Calculated properties

compound; case; method; remark; result
amorphous Ta2O5-HfO2 (47.1 mol% Ta2O5, balance HfO2); -; r²SCAN+rVV10; a learned potential made the glass; "mass density ρm 7.814 g cm⁻³; Young's modulus 97.637 GPa; mean cationic coordination number ⟨CN⟩ 5.766; average nearest-neighbor bond length 2.007 Å; energy of formation from the elements -3.235 eV/atom"
amorphous Ta2O5-Bi2O3 (43 mol% Bi2O3, balance Ta2O5); -; r²SCAN+rVV10; a learned potential made the glass; "constant-volume specific heat (harmonic approximation, 500 K) 0.304 J/g·K; constant-volume specific heat (harmonic approximation, 600 K) 0.313 J/g·K"
amorphous As26S74; -; r²SCAN+rVV10; "a learned potential made the glass; this method failed its lab check; its conductivities tend to be low"; κAF at 600 K 0.178 W m⁻¹ K⁻¹
amorphous SiO2-Al2O3-ZrO2 (17 mol% Al2O3 and 12.9 mol% ZrO2, balance SiO2); -; r2SCAN meta-GGA; a learned potential made the glass; static k value 6.404
amorphous La0.2Al0.2O0.6; phosphorus-on-aluminum substitution (P_Al), mean over sites; HSE06 hybrid DFT; "this method failed its lab check; a learned potential made the glass; only 2 of 6 sites gave a value"; "effective U for charge state +1 -2.46 eV; effective U for charge state 0 2.60 eV"
amorphous HfAl2O5; S on O's site, mean over sites; HSE06 hybrid DFT; "this method missed its lab check; a learned potential made the glass; only 2 of 6 sites gave a value"; "vertical charge transition level above the VBM, charge +1 to +2 -0.26 eV; vertical defect level below Ec, charge state +1 to +2 6.02 eV; vertical charge transition level above the VBM, charge -1 to 0 4.26 eV; vertical defect level below Ec, charge state -1 to 0 1.43 eV"
amorphous In2O3; interstitial N; HSE06 hybrid DFT; "this method missed its lab check; a learned potential made the glass"; "1σ site-to-site variation in the vertical trap level above EV, charge state change 0 to +1 0.15 eV; 1σ site-to-site variation in the vertical trap level above EV, charge state change -1 to 0 0.26 eV; 1σ site-to-site variation in the vertical trap level above EV, charge state change -3 to -2 0.51 eV"
amorphous Hf0.76Sc0.14Ta0.1O1.98; -; r²SCAN+rVV10; a learned potential made the glass; "constant-volume specific heat (harmonic approximation, 500 K) 0.346 J/g·K; constant-volume specific heat (harmonic approximation, 600 K) 0.357 J/g·K"
amorphous Hf39Si38Zr23 oxide; -; r2SCAN meta-GGA; a learned potential made the glass; static k value 11.939
amorphous As38Se36Te26; -; r²SCAN+rVV10; "a learned potential made the glass; this method failed its lab check; its conductivities tend to be low"; "Allen-Feldman thermal conductivity at 300 K 0.133 W m⁻¹ K⁻¹; Dth at 300 K 0.104 mm²/s"
amorphous Si71P15Zr14 oxide; -; r²SCAN+rVV10; a learned potential made the glass; "constant-volume specific heat (harmonic approximation, 500 K) 0.862 J/g·K; constant-volume specific heat (harmonic approximation, 600 K) 0.917 J/g·K"
amorphous Si0.3333O0.6667; oxygen interstitial (O_i), mean over sites; HSE06 hybrid DFT; "this method failed its lab check; a learned potential made the glass; HSE06 spreads holes too much in silica"; "effective U for charge state 0 3.14 eV; effective U for charge state -1 0.38 eV"
amorphous In0.92W0.08O1.62; -; r²SCAN with HSE06's shift; a learned potential made the glass; "theoretical Tauc gap energy ET 2.599 eV; n(633 nm) 2.150"
amorphous Zn0.46In0.35Ga0.19O1.27; -; r²SCAN+rVV10; a learned potential made the glass; "constant-volume specific heat (harmonic approximation, 100 K) 0.200 J/g·K; constant-volume specific heat (harmonic approximation, 150 K) 0.286 J/g·K; constant-volume specific heat (harmonic approximation, 200 K) 0.351 J/g·K; constant-volume specific heat (harmonic approximation, 250 K) 0.398 J/g·K; constant-volume specific heat (harmonic approximation, 300 K) 0.432 J/g·K; constant-volume specific heat (harmonic approximation, 400 K) 0.473 J/g·K"
amorphous B13.2Fe85.4Hf1.4; -; r2SCAN meta-GGA; a learned potential made the glass; dens. 7.64 g cm⁻³
amorphous Ge30S49Sb21; -; r²SCAN+rVV10; "a learned potential made the glass; this method failed its lab check; its conductivities tend to be low"; "κAF at 100 K 0.163 W m⁻¹ K⁻¹; κAF at 150 K 0.179 W m⁻¹ K⁻¹; κAF at 200 K 0.187 W m⁻¹ K⁻¹; κAF at 250 K 0.191 W m⁻¹ K⁻¹; κAF at 400 K 0.196 W m⁻¹ K⁻¹; κAF at 500 K 0.198 W m⁻¹ K⁻¹"